* ThIrC6 (#191): r2SCAN+rVV10 energy above competing phases 78 meV/atom, cohesive energy 7.71 eV/atom, states at Fermi level 0.35 per eV per atom
* YCuOSe (R-3m): r2SCAN+rVV10 energy above competing phases 46 meV/atom
* ZnAl3TiN5 (P3m1): hybrid DFT (HSE06) energy above competing phases 37 meV/atom
* Na5Co7F24 (#2): r2SCAN+U energy above competing phases 20 meV/atom